DFT results

According to SG4, Zr4Cd (I4/mmm) has an enthalpy of formation of -0.07 eV/atom.
At the PBEsol level, NiAs-type SnPt (P63/mmc, #194) (under biaxial strain of +0.8% in the (11-20) plane) shows a wavenumber of the lowest-lying optical phonon at the Brillouin zone centre (negative if imaginary) of 75.80 cm^-1.
At the PET-OMat-S (machine-learned potential) level, CoCrNb (Imma, #74) (under an applied pressure of 3 GPa) shows an atomic volume of 13.1 Å³ per atom.
According to r2SCAN, Ti4Ta4CrMo (P-1) (-2.4% biaxial strain in the (001) plane) has a wavenumber of the lowest-lying optical phonon at the Brillouin zone centre (negative if imaginary) of 83.94 cm^-1.